hexagonal AgCuGa (P-6m2, hexagonal), neutral interstitial boron atom, 36-atom cell, from the pure elements; SevenNet-0 (machine-learned potential); formation enthalpy: 1.41 eV
monoclinic KH3Cu2S2O10 (C2/m, monoclinic), neutral copper interstitial, 36-atom cell, from the pure elements; r2SCAN meta-GGA; formation enthalpy: 1.63 eV
monoclinic La3Ag5Zn6 (C2/m, monoclinic), neutral interstitial carbon atom, 28-atom cell, from the pure elements; SG4 (remark: doubtful: it includes the strain energy of another functional's geometry); formation enthalpy: 1.97 eV
tetragonal Mo2RhPt (P4/mmm, tetragonal), neutral platinum-on-molybdenum antisite, 32-atom cell, from the pure elements; r2SCAN meta-GGA; formation enthalpy: 0.18 eV
MgLa2Ge2 (P4/mbm), neutral Mg vacancy, 30-atom cell, from the pure elements; r2SCAN meta-GGA; formation enthalpy: 1.57 eV
tetragonal Sc2Pd8Te (P4/mmm, tetragonal), neutral interstitial hydrogen atom, 33-atom cell, from the pure elements; r2SCAN meta-GGA; formation enthalpy: 0.14 eV
tetragonal In3PAsSb (P-4m2, tetragonal), neutral indium-on-arsenic antisite, 24-atom cell, from the pure elements; HSE06 hybrid DFT (remark: doubtful: it includes the strain energy of another functional's geometry); formation enthalpy: 2.40 eV
AlB2-type hafnium diboride, neutral interstitial oxygen atom, 24-atom cell, Hf-rich; DFT-LDA (remark: doubtful: it includes the strain energy of another functional's geometry); formation enthalpy: 1.10 eV
trigonal In4Ga2Te3Se3 (P3m1, trigonal), neutral gallium-on-selenium antisite (site 2 of 3), 36-atom cell, from the pure elements; r2SCAN+D3(BJ); formation enthalpy: 3.19 eV
hexagonal Zr5CSb3 (P6_3/mcm, hexagonal), neutral zirconium-site vacancy (17-fold site), 36-atom cell, from the pure elements; DFT-LDA (remark: doubtful: it includes the strain energy of another functional's geometry); formation enthalpy: 2.98 eV
RhPtAl2 (Cmmm), neutral Rh-on-Al antisite, 32-atom cell, from the pure elements; GGA-PBEsol; formation enthalpy: 1.39 eV
cubic Sc3SiC (Pm-3m, cubic), neutral interstitial oxygen atom, 40-atom cell, from the pure elements; r2SCAN+D3(BJ); formation enthalpy: -4.47 eV